When CaGe5Pt2SiSr [Amm2, #38] is calculated with DFT (r2SCAN), the theoretical density is 7.616 g/cm3, the average distance from each atom to its closest neighbor is 2.618 Å, the lattice parameter along the a axis is 6.291 Å, the b lattice parameter is 6.334 Å, the unit cell dimension c is 9.949 Å and the average nearest-neighbor distance around Sr (CN = 18) is 3.415 Å.

When TiSn2TaSe3S5 [Pm] is calculated with r2SCAN+D3(BJ), the theoretical density is 5.206 g/cm3, the average distance from each atom to its closest neighbor is 2.506 Å, the lattice parameter along the a axis is 5.957 Å, the b lattice parameter is 3.572 Å, the unit cell dimension c is 12.94 Å and the conventional-cell β is 90.28 °.

We ran DFT-PBEsol on GdLuTi4Ir4 intermetallic [Cmmm, #65] and found that its theoretical density is 11.50 g/cm3, its average distance from each atom to its closest neighbor is 2.652 Å, its lattice parameter along the a axis is 5.909 Å, its b lattice parameter is 10.68 Å, its unit cell dimension c is 5.918 Å and its average nearest-neighbor distance around Gd (CN = 16) is 3.307 Å.

We ran hybrid DFT (HSE06) on In5Ga3P4As4 [Cm] and found that its theoretical density is 5.012 g/cm3, its average distance from each atom to its closest neighbor is 2.473 Å, its lattice parameter along the a axis is 13.59 Å, its b lattice parameter is 8.217 Å, its unit cell dimension c is 9.870 Å and its conventional-cell β is 133.5 °.

When lithium magnesium nickel hydride (Li2MgNi3H9) [P-3m1, #164] is calculated with DFT (r2SCAN), the theoretical density is 3.614 g/cm3, the average distance from each atom to its closest neighbor is 1.744 Å, the lattice parameter along the a axis is 4.593 Å, the unit cell dimension c is 5.616 Å, the average nearest-neighbor distance around Li (CN = 12) is 2.296 Å and the average nearest-neighbor distance around Mg (CN = 12) is 2.297 Å.

When As7PZn4 [P1, #1] is calculated with DFT (r2SCAN), the theoretical density is 4.944 g/cm3, the average distance from each atom to its closest neighbor is 2.387 Å, the lattice parameter along the a axis is 5.316 Å, the b lattice parameter is 5.354 Å, the unit cell dimension c is 9.641 Å and the average nearest-neighbor distance around P (CN = 4) is 2.359 Å.

We ran DFT (r2SCAN) on Ti8Ru5Ir intermetallic [P1, #1] and found that its theoretical density is 8.722 g/cm3, its average distance from each atom to its closest neighbor is 2.645 Å, its lattice parameter along the a axis is 5.329 Å, its b lattice parameter is 6.907 Å, its unit cell dimension c is 6.909 Å and its average nearest-neighbor distance around Ir (CN = 8) is 2.683 Å.

When TiMnPdCd intermetallic [Pmmm, #47] is calculated with DFT-PBEsol (remark: doubtful), the theoretical density is 8.816 g/cm3, the average distance from each atom to its closest neighbor is 2.686 Å, the average nearest-neighbor distance around Mn (CN = 12) is 2.790 Å and the average nearest-neighbor distance around Pd (CN = 12) is 2.790 Å.

We ran DFT (r2SCAN) on Nb3MoIr6Co6 intermetallic [Imm2, #44] and found that its theoretical density is 14.29 g/cm3, its average distance from each atom to its closest neighbor is 2.637 Å, its lattice parameter along the a axis is 5.412 Å, its b lattice parameter is 8.616 Å, its unit cell dimension c is 9.377 Å and its average nearest-neighbor distance around Mo (CN = 12) is 2.678 Å.

We ran hybrid DFT (HSE06) on Ba5S4Te [Immm] and found that its theoretical density is 4.474 g/cm3, its average distance from each atom to its closest neighbor is 3.201 Å, its lattice parameter along the a axis is 4.598 Å, its b lattice parameter is 6.580 Å, its unit cell dimension c is 23.12 Å and its average nearest-neighbor distance around S (CN = 6) is 3.244 Å.

When O8SSeTe2 [Cm, #8] is calculated with hybrid DFT (HSE06), the theoretical density is 4.384 g/cm3, the average distance from each atom to its closest neighbor is 1.703 Å, the lattice parameter along the a axis is 13.15 Å, the b lattice parameter is 6.638 Å, the unit cell dimension c is 4.515 Å and the conventional-cell β is 108.2 °.

When La2PbGe2 [P4/mbm] is calculated with DFT (r2SCAN), the theoretical density is 7.672 g/cm3, the average distance from each atom to its closest neighbor is 2.911 Å, the lattice parameter along the a axis is 7.838 Å, the unit cell dimension c is 4.441 Å and the average nearest-neighbor distance around Pb (CN = 4) is 3.158 Å.

When Nb6TaMo4Ti intermetallic [Immm, #71] is calculated with DFT (r2SCAN), the theoretical density is 9.518 g/cm3, the average distance from each atom to its closest neighbor is 2.773 Å, the lattice parameter along the a axis is 4.583 Å, the b lattice parameter is 6.468 Å, the unit cell dimension c is 13.77 Å and the average nearest-neighbor distance around Mo (CN = 8) is 2.794 Å.

When NbS4Se4Sn2Ta [P-1, #2] is calculated with r2SCAN+D3(BJ), the theoretical density is 5.591 g/cm3, the average distance from each atom to its closest neighbor is 2.550 Å, the lattice parameter along the a axis is 7.002 Å, the b lattice parameter is 7.142 Å, the unit cell dimension c is 7.169 Å and the average nearest-neighbor distance around Nb (CN = 6) is 2.534 Å.

We ran DFT (r2SCAN) on ScMo2AlIn3 intermetallic [Fmm2, #42] and found that its theoretical density is 7.540 g/cm3, its average distance from each atom to its closest neighbor is 2.769 Å, its lattice parameter along the a axis is 5.530 Å, its b lattice parameter is 9.721 Å, its unit cell dimension c is 9.969 Å and its average nearest-neighbor distance around Al (CN = 9) is 2.820 Å.

We ran DFT (r2SCAN) on Co4CuAgSn8 intermetallic [C2/m, #12] and found that its theoretical density is 8.475 g/cm3, its average distance from each atom to its closest neighbor is 2.586 Å, its lattice parameter along the a axis is 18.02 Å, its b lattice parameter is 4.138 Å, its unit cell dimension c is 7.192 Å and its conventional-cell β is 97.63 °.

When Ba4Rh2AgAuN2 [I4/mmm] is calculated with DFT (r2SCAN), the theoretical density is 7.187 g/cm3, the average distance from each atom to its closest neighbor is 2.599 Å, the lattice parameter along the a axis is 8.141 Å, the unit cell dimension c is 7.586 Å, the average nearest-neighbor distance around Ag (CN = 8) is 3.447 Å and the average nearest-neighbor distance around Au (CN = 8) is 3.447 Å.

We ran DFT (r2SCAN) on BrI3LiMnNa [P1, #1] and found that its theoretical density is 3.324 g/cm3, its average distance from each atom to its closest neighbor is 2.647 Å, its lattice parameter along the a axis is 6.796 Å, its b lattice parameter is 6.976 Å, its unit cell dimension c is 7.478 Å and its average nearest-neighbor distance around I (CN = 3) is 2.859 Å.

We ran DFT (r2SCAN) on Zr5GaIn2 [I4/mcm] and found that its theoretical density is 7.219 g/cm3, its average distance from each atom to its closest neighbor is 2.868 Å, its lattice parameter along the a axis is 11.29 Å, its unit cell dimension c is 5.457 Å and its average nearest-neighbor distance around In (CN = 10) is 3.088 Å.

When Ta3Au2 [I4/mmm] is calculated with DFT (r2SCAN), the theoretical density is 17.73 g/cm3, the average distance from each atom to its closest neighbor is 2.828 Å and the average nearest-neighbor distance around Au (CN = 14) is 3.024 Å.

We ran DFT-PBEsol on CePd2In8 intermetallic [C2/m, #12] and found that its theoretical density is 8.508 g/cm3, its average distance from each atom to its closest neighbor is 2.762 Å, its lattice parameter along the a axis is 12.69 Å, its b lattice parameter is 4.818 Å, its unit cell dimension c is 9.461 Å and its conventional-cell β is 120.9 °.

We ran DFT-PBEsol on W4Os8GaSn3 intermetallic [I4/mmm, #139] and found that its theoretical density is 18.09 g/cm3, its average distance from each atom to its closest neighbor is 2.727 Å, its lattice parameter along the a axis is 5.783 Å, its unit cell dimension c is 14.73 Å, its average nearest-neighbor distance around Ga (CN = 8) is 2.784 Å and its average nearest-neighbor distance around Sn (CN = 8) is 2.806 Å.

When Mo2N4Na8OS3 [P1, #1] is calculated with hybrid DFT (HSE06), the theoretical density is 2.606 g/cm3, the average distance from each atom to its closest neighbor is 2.143 Å, the lattice parameter along the a axis is 6.507 Å, the b lattice parameter is 6.685 Å, the unit cell dimension c is 9.512 Å and the mean shortest distance from O to any other atom is 1.860 Å.

We ran DFT (r2SCAN) on Cu8Ge2La4P5Sb [Fmm2, #42] and found that its theoretical density is 6.976 g/cm3, its average distance from each atom to its closest neighbor is 2.547 Å, its lattice parameter along the a axis is 8.497 Å, its b lattice parameter is 8.509 Å, its unit cell dimension c is 19.57 Å and its average nearest-neighbor distance around Sb (CN = 4) is 2.667 Å.